Calculated properties

1. NbNiSn (F-43m): LDA ΔEf -0.22 eV per atom
2. MgCd₂Be₂Te₅ (I-4m2): PET-MAD-S 1.6 (machine-learned potential) ΔEf -0.60 eV per atom
3. Zr₃Au₂Cd (P4/mmm): r²SCAN ΔEf -0.39 eV per atom
4. Mg2SnGeP4 (I-4): PET-OMAD-S (machine-learned potential) ΔEf -0.29 eV per atom
5. Y3Pt2CuAl3 (P-62m): r²SCAN ΔEf -0.98 eV per atom
6. Sn4GeSeTe4 (R3m): GGA-PBEsol ΔEf -0.27 eV per atom
7. Nb2Ge3 (I4/mmm): r²SCAN ΔEf -0.17 eV per atom
8. Mg2Hg4SeS5 (Cm): GGA-PBEsol ΔEf -0.58 eV per atom
9. Ta₃Mo₂ (I4/mmm): PET-OMat-S (machine-learned potential) ΔEf -0.16 eV per atom
10. CaLaZnCu (P3m1): vdW-DF-C09 ΔEf -0.02 eV per atom
11. KLaTi₂O₆ (P4/mmm): LDA (remark: doubtful: it includes the strain energy of another functional's geometry) ΔEf -3.43 eV per atom
12. K₂NaSb (F-43m): LDA ΔEf -0.46 eV per atom
13. Ba2Al4Si3As (P-4m2): AM05 ΔEf -0.36 eV per atom
14. Ti₂VAu (P4₂/mmc): r2SCAN+SOC ΔEf -0.33 eV per atom
15. Al₄TeSeS₂Br₄ (P1): rVV10 ΔEf -1.14 eV per atom
16. Zr4AsO2S (P-6m2): mBEEF (remark: doubtful: it includes the strain energy of another functional's geometry) ΔEf -1.82 eV per atom